First-principles data

gaseous SbH2(OtBu), name: (tert-butoxo)dihydridoantimony; ωB97X-D3(BJ); net atomic charge of antimony in the Hirshfeld scheme 0.33 e; Hirshfeld partial charge of each terminal H ligand at the Sb center -0.07 e; Hirshfeld charge on the tert-butoxide ligand -0.20 e